DFT results

Formula & System & Theory & d(H–Be) at the defect (64-atom host supercell, 1 k-point) [angstrom] \\
\hline
cubic BAs & Be(B)–Hᵢ pair, defect charge 0, Cs point symmetry & HSE06 at r²SCAN's lattice & 1.388 \\